[DFT-LDA] Ruddlesden-Popper form of Sr3Hf2O7, (001) film at +2% biaxial strain, space group Cmc21, the ideal Ruddlesden-Popper cell's axes a ≤ b (remark: not checked against measurements): cell length a = 4.125 Å, cell length b = 4.125 Å, c-axis lattice constant = 20.214 Å, V/f.u. = 172.02 Å³, mean bridging-anion bond angle between neighbouring octahedra = 159.2 °
[r²SCAN] Zr in P63/mmc: a-axis length = 3.245 Å, c-axis lattice parameter = 5.156 Å
[GGA-PBEsol] rutile TiO2, (101) film clamped to the lattice of RhO2, space group P21/c, the ideal rutile cell's axes (remark: not checked against measurements): cell length a = 4.610 Å, cell length b = 4.467 Å, c-axis lattice constant = 2.951 Å, V/f.u. = 30.39 Å³, max(abs(α − 90°), abs(β − 90°), abs(γ − 90°)) = 1.1 °
[r2SCAN+rVV10] rock-salt Ga0.75Sc0.25N doped with 8.33 at.% Al (cation basis), σ = 0, single SQS configuration, Ga32Sc12Al4N48: a-axis lattice parameter = 4.276 Å